PBE+D3(BJ) predicts that trigonal NbW2MoS8 [No. 156] (P = 1 GPa) has a volume of 17 Å³ per atom.
PBEsol+D3(BJ) predicts that orthorhombic PbHgSeTe [No. 25] has a volume of 36 Å³ per atom.
PET-OMat-S (machine-learned potential) gives rhombohedral Co3SeSn2Te [No. 160] a volume of 18 Å³ per atom.
PBE predicts that orthorhombic CoMn3B2 [No. 42] has a volume of 9 Å³ per atom.
PBE gives hexagonal ScIn2GaO6 [No. 187] (P = 2 GPa) a volume of 12 Å³ per atom.
r²SCAN+rVV10 gives rhombohedral GaBPAs [No. 160] a volume of 17 Å³ per atom.
PBEsol gives monoclinic Fe3Ni3C2 [No. 5] ([001] axis strained uniaxially by -4.5%) a volume of 9 Å³ per atom.
vdW-DF2 gives monoclinic TiSi3O8 [No. 12] a volume of 9 Å³ per atom.